Calculated properties

compound  space group  case  method  remark  result
Cu2Lu  Imma, orthorhombic  averaged over orientations, single crystal with fully diffuse surfaces  RPBE + a Boltzmann size-effect model  not checked against measurements; its bulk resistivity comes from a calculation that missed its lab check  film resistivity ρ at t = 5 nm, T = 295 K 32.6 μΩ-cm; film resistivity ρ at t = 10 nm, T = 295 K 25.3 μΩ-cm; film resistivity ρ at t = 20 nm, T = 295 K 21.6 μΩ-cm; film resistivity ρ at t = 50 nm, T = 295 K 19.4 μΩ-cm
monoclinic cobalt monogermanide  C2/m, monoclinic  (111) top surface, current in that plane and perpendicular to [1-10], single crystal with fully diffuse surfaces  r2SCAN + a Boltzmann size-effect model  not checked against measurements; its bulk resistivity comes from a calculation that missed its lab check  film resistivity ρ at t = 5 nm, T = 295 K 49.5 μΩ-cm; film resistivity ρ at t = 10 nm, T = 295 K 37.9 μΩ-cm; film resistivity ρ at t = 20 nm, T = 295 K 31.8 μΩ-cm
Ni3Sn4  C2/m, monoclinic  (100) top surface, current along [010], single crystal with fully diffuse surfaces  r2SCAN + a Boltzmann size-effect model  not checked against measurements; its bulk resistivity comes from a calculation that missed its lab check  film resistivity ρ at t = 5 nm, T = 295 K 18.3 μΩ-cm; film resistivity ρ at t = 10 nm, T = 295 K 13.8 μΩ-cm; film resistivity ρ at t = 20 nm, T = 295 K 11.5 μΩ-cm
AlLu2Ni2  Immm, orthorhombic  (110) top surface, current along [1-11], single crystal with fully diffuse surfaces  r2SCAN + a Boltzmann size-effect model  not checked against measurements; its bulk resistivity comes from a calculation that missed its lab check  film resistivity ρ at t = 5 nm, T = 295 K 43.4 μΩ-cm; film resistivity ρ at t = 10 nm, T = 295 K 34.7 μΩ-cm; film resistivity ρ at t = 20 nm, T = 295 K 30.1 μΩ-cm